Crystal, Symmetry, Case, Theory, Result, experimental value
GeYZn2, No. 123, +1.6% isotropic strain within the (001) plane, HSE06 hybrid DFT, DOS near EF (about ±0.2 eV) 0.237 states/eV per atom; mean Fermi speed 10.66 10⁵ m/s; ΔE vs. the undeformed cell 5.618 meV/atom; mean in-plane stress (negative in compression) 2.865 GPa, -
calcium oxide, No. 194, "biaxially strained by +1.5% in the (0001) plane, cell otherwise fixed", r2SCAN+D4, static εr 13.6, "unstrained CaO (NaCl type, Fm-3m): static permittivity 12"